Simulation summary

| compound | symmetry | system | method | remark | result |
|---|---|---|---|---|---|
| Ca3Ga2N4 | C2/c | (101) surface | r2SCAN | - | E$_{vac}$ − E$_{VBM}$ 3.31 eV |
| tetragonal niobium germanide (Nb$_{3}$Ge$_{2}$) | No. 127 | - | r2SCAN | - | average vacancy-set energy 1.26 eV |
| orthorhombic Sr-Pt-Ga compound Sr$_{3}$Pt$_{2}$Ga (103) | No. 62 | - | r2SCAN | - | surface energy per unit area 0.62 J m⁻² |
| La5Sb4I | Immm | - | r²SCAN+rVV10 | - | density 6.28 g/cm³; formation energy with respect to competing phases 18 meV per atom; cohesion energy 4.88 eV atom⁻¹; density of states at the Fermi level 0.41 per eV per atom |
| beta-GaAlO$_{3}$ | - | - | r²SCAN+rVV10 | - | compression modulus 197 GPa |
| ScGa3N4 | Cm | interstitial Ga | a hydrogen-like model (on r²SCAN's band mass) | a hydrogen-like estimate | donor ionisation energy (E$_{C}$ − E$_{D}$) 0.03 eV |
| Mn3Co4Si | I4/mmm | - | r2SCAN | - | ΔE for the lowest-energy site swap of two unlike atoms 0.00 eV |
| cubic nickel indium silicide (Ni$_{7}$InSi$_{16}$) | No. 225 | - | r2SCAN | - | magnetic moment per atom 0.00 Bohr magnetons per atom |